DFT results

Compound & Space group & Case & Method & Average volume per atom [Å3/atom] \\
\hline
ordered Cd0.5Zn0.5S & No. 160 & - & PBE+D3(BJ) & 22.1 \\
CuAu-ordered AlGaN2 & P-4m2 & +1% biaxial strain in the (001) plane & GGA-PBEsol & 11.0 \\